Calculations on perovskite sodium antimonate with DFT (PBEsol) yield a density ρ of 5.59 g/cm³. Experiment gives NaSbO3 (brizziite, R-3) a density of 4.95 g/cm³ (calculated from X-ray cell).

Calculations on Al3Ni7Ce2 (space group Cmmm, orthorhombic) with DFT (r2SCAN) yield a density ρ of 7.37 g/cm³, an energy relative to the most stable decomposition products of 41 meV/atom, a cohesive energy Ec of 4.75 eV atom⁻¹ and a density of states at the Fermi energy of 0.96 per eV per atom.